Simulation summary

Within vdW-DF-C09, tetragonal BaLa2Mn2O7 (space group No. 139) is found to have a DOS near EF (about ±0.4 eV) of 0.171 states/eV per atom, a near-EF spin polarization of 3.29 % and a maximum site-projected spin moment of 3.570 μB.